Computed values

Crystal & Method & Remark & Result \\
\hline
single Ru atom adsorbed on a pseudomorphic Co bilayer on Cu(111) & transition-state theory on PBEsol & not checked against measurements; the added element's arrangement is assumed & rate per path of hopping in the easiest direction (25 °C) 2.2e+10 s⁻¹; rate per path of hopping in the easiest direction (100 °C) 5.6e+10 s⁻¹ \\
isolated Cu adatom on Ru(0001) with 0.25 ML of Cu substituted into the surface layer & transition-state theory on r2SCAN+rVV10 & not checked against measurements; the slab's magnetism may be an artefact; the added element's arrangement is assumed & rate per path of hopping in the easiest direction (25 °C) 1.6e+09 s⁻¹; rate per path of hopping in the easiest direction (100 °C) 6.5e+09 s⁻¹; rate per path of hopping in the easiest direction (250 °C) 3.3e+10 s⁻¹; rate per path of hopping in the easiest direction (400 °C) 8.2e+10 s⁻¹ \\